Q: What does DFT (r2SCAN) give for a silicon atom occupying a gallium lattice site (next to 6 Gd and 3 Mg) in MgGdGa [#189] (16.7% Si-doped)?
A: The total magnetization of the cell is 43.12 μB and the maximum local spin moment is 7.116 μB.

Q: What does DFT (PBE) give for an oxygen atom occupying a fluorine lattice site in InHF2 [#123] (25% O-doped)?
A: The total magnetization of the cell is 0.991 μB.

Task: estimate the PBE0@PBE result for a (010)-oriented surface of BaGa2As2 [#14] (5.1 Å thin film).
Answer: calculated VBM–CBM gap 1.93 eV

Q: What does rev-vdW-DF2 give for Ti3CN2 [#65]?
A: The DOS near EF (about ±0.4 eV) is 0.353 states/eV per atom.